First-principles data

Q: What does r2SCAN+rVV10 give for SnZn2As3 (space group Cc)?
A: The second-order elastic constant C46 is -6.2 GPa.

Q: What does DFT-r2SCAN give for PdRhMgY (space group F-43m) (remark: elastically unstable)?
A: The second-order elastic constant C11 is 102 GPa, the second-order elastic constant C12 is 111 GPa and the second-order elastic constant C44 is 40.9 GPa.

Q: What does DFT-r2SCAN give for DyBi2O4Br (space group P4/mmm)?
A: The second-order elastic constant C11 is 176 GPa, the second-order elastic constant C12 is 93.1 GPa, the second-order elastic constant C13 is 32.8 GPa, the second-order elastic constant C33 is 84.3 GPa, the second-order elastic constant C44 is 27.1 GPa and the second-order elastic constant C66 is 88.9 GPa.

Q: What does DFT-r2SCAN give for Ga2Co3Ge2 (space group Immm)?
A: The second-order elastic constant C44 is 83.8 GPa, the second-order elastic constant C55 is 82.0 GPa and the second-order elastic constant C66 is 59.2 GPa.

Task: estimate the DFT-r2SCAN result for apatite-type Cd5P3O12Cl.
Answer: second-order elastic constant C11 135 GPa, second-order elastic constant C12 57.6 GPa, second-order elastic constant C13 88.0 GPa, second-order elastic constant C33 210 GPa and second-order elastic constant C44 29.0 GPa

Task: estimate the r2SCAN+rVV10 result for AuNaI6 (space group P-1).
Answer: second-order elastic constant C45 0.6 GPa, second-order elastic constant C46 -1.3 GPa and second-order elastic constant C56 5.6 GPa

Q: What does DFT-r2SCAN give for MgRhAg (space group P3m1)?
A: The second-order elastic constant C11 is 200 GPa, the second-order elastic constant C12 is 96.3 GPa, the second-order elastic constant C13 is 68.0 GPa, the second-order elastic constant C33 is 221 GPa, the second-order elastic constant C44 is 38.1 GPa and the second-order elastic constant C14 is 29.7 GPa.

Q: What does r2SCAN+rVV10 give for Al2BiP (space group I-42d)?
A: The second-order elastic constant C11 is 100 GPa, the second-order elastic constant C12 is 47.9 GPa, the second-order elastic constant C13 is 50.4 GPa, the second-order elastic constant C33 is 98.1 GPa, the second-order elastic constant C44 is 49.1 GPa and the second-order elastic constant C66 is 46.9 GPa.

Task: estimate the DFT-r2SCAN result for MnZnSeS (space group R3m).
Answer: second-order elastic constant C11 101 GPa, second-order elastic constant C12 47.1 GPa, second-order elastic constant C13 41.3 GPa, second-order elastic constant C33 106 GPa, second-order elastic constant C44 19.3 GPa and second-order elastic constant C14 -8.1 GPa

Task: estimate the r2SCAN+rVV10 result for MgSr2P2 (space group Cmc21).
Answer: second-order elastic constant C11 107 GPa, second-order elastic constant C12 28.5 GPa, second-order elastic constant C13 29.2 GPa, second-order elastic constant C22 81.8 GPa, second-order elastic constant C23 34.3 GPa and second-order elastic constant C33 69.3 GPa

Q: What does r2SCAN+U give for MnO5Se (space group C2/c)?
A: The second-order elastic constant C11 is 90.4 GPa, the second-order elastic constant C12 is 60.6 GPa, the second-order elastic constant C13 is 54.7 GPa, the second-order elastic constant C22 is 144 GPa, the second-order elastic constant C23 is 42.9 GPa and the second-order elastic constant C33 is 242 GPa.

Task: estimate the DFT-r2SCAN result for CoTm2Ge2 (space group C2/m).
Answer: second-order elastic constant C46 8.0 GPa

Task: estimate the DFT-r2SCAN result for Pu(TeO3)2 (space group P21/c).
Answer: second-order elastic constant C11 131 GPa, second-order elastic constant C12 26.8 GPa, second-order elastic constant C13 23.7 GPa, second-order elastic constant C22 110 GPa, second-order elastic constant C23 29.4 GPa and second-order elastic constant C33 57.8 GPa

Q: What does DFT-r2SCAN give for In2Pt2Sr (space group C2/m)?
A: The second-order elastic constant C44 is 34.9 GPa, the second-order elastic constant C55 is 29.0 GPa, the second-order elastic constant C66 is 22.7 GPa, the second-order elastic constant C15 is -7.3 GPa, the second-order elastic constant C25 is -1.7 GPa and the second-order elastic constant C35 is -22.2 GPa.

Task: estimate the r2SCAN+rVV10 result for NbS2BrCl (space group P-1).
Answer: second-order elastic constant C45 -0.7 GPa, second-order elastic constant C46 -0.9 GPa and second-order elastic constant C56 0.7 GPa

Q: What does r2SCAN+rVV10 give for Sn2InBr5 (space group I4/mcm)?
A: The second-order elastic constant C11 is 33.5 GPa, the second-order elastic constant C12 is 15.1 GPa, the second-order elastic constant C13 is 10.8 GPa, the second-order elastic constant C33 is 27.9 GPa, the second-order elastic constant C44 is 9.2 GPa and the second-order elastic constant C66 is 16.1 GPa.

Q: What does DFT-r2SCAN give for La3Cu2B2N3 (space group I4/mmm)?
A: The second-order elastic constant C11 is 202 GPa, the second-order elastic constant C12 is 127 GPa, the second-order elastic constant C13 is 82.5 GPa, the second-order elastic constant C33 is 244 GPa, the second-order elastic constant C44 is 73.2 GPa and the second-order elastic constant C66 is 91.9 GPa.

Task: estimate the r2SCAN+rVV10 result for Au2CaGeS4 (space group I222) (remark: elastically unstable).
Answer: second-order elastic constant C11 84.7 GPa, second-order elastic constant C12 13.2 GPa, second-order elastic constant C13 28.7 GPa, second-order elastic constant C22 60.3 GPa, second-order elastic constant C23 17.0 GPa and second-order elastic constant C33 33.6 GPa

Q: What does DFT-r2SCAN give for double perovskite IrCuSr2O6?
A: The second-order elastic constant C16 is 4.7 GPa.

Task: estimate the r2SCAN+rVV10 result for Y2LaCs3S6 (space group C2/m).
Answer: second-order elastic constant C11 83.1 GPa, second-order elastic constant C12 24.9 GPa, second-order elastic constant C13 26.4 GPa, second-order elastic constant C22 83.2 GPa, second-order elastic constant C23 26.4 GPa and second-order elastic constant C33 85.8 GPa

Task: estimate the DFT-r2SCAN result for Au4RhY5 (space group P4/mmm).
Answer: second-order elastic constant C11 148 GPa, second-order elastic constant C12 73.9 GPa, second-order elastic constant C13 74.8 GPa, second-order elastic constant C33 147 GPa, second-order elastic constant C44 31.4 GPa and second-order elastic constant C66 35.3 GPa

Task: estimate the r2SCAN+U result for Cu3Fe2(SeO3)6 (space group P21/c).
Answer: second-order elastic constant C11 121 GPa, second-order elastic constant C12 32.4 GPa, second-order elastic constant C13 33.8 GPa, second-order elastic constant C22 61.3 GPa, second-order elastic constant C23 47.1 GPa and second-order elastic constant C33 143 GPa

Task: estimate the r2SCAN+U+rVV10 result for Mn2Sb3O5I3 (space group P-1).
Answer: second-order elastic constant C44 9.5 GPa, second-order elastic constant C55 10.2 GPa, second-order elastic constant C66 6.3 GPa, second-order elastic constant C14 -1.8 GPa, second-order elastic constant C15 -9.4 GPa and second-order elastic constant C16 -1.7 GPa

Task: estimate the r2SCAN+rVV10 result for C16H16O3 (space group P-1).
Answer: second-order elastic constant C45 1.8 GPa, second-order elastic constant C46 1.1 GPa and second-order elastic constant C56 -0.3 GPa